## orthorhombic Be₁₅Si₂P₁₀ in Imm2
DFT (r2SCAN) results
volume: 13.6 Å³ per atom

## hexagonal MgMo₂N₄ in P6₃/mmc
DFT (r2SCAN) results
volume: 9.6 Å³ per atom

## TcClF3 in P-1
r2SCAN+rVV10 results
volume: 17.5 Å³ per atom

## trigonal KMgAlIrO₆ in P312
r2SCAN+rVV10 results
volume: 14.1 Å³ per atom

## rhombohedral YZr₃C₂O₂ in R3̄m
DFT (r2SCAN) results
volume: 13.1 Å³ per atom

## Cu4ZnO3 in Pmmm
DFT (r2SCAN) results
volume: 11.2 Å³ per atom

## orthorhombic La₂YRhO₆ in Pmc2₁
DFT (r2SCAN) results
volume: 13.9 Å³ per atom

## Ca2NiMoO6 in P-1
r2SCAN+U results
volume: 12.8 Å³ per atom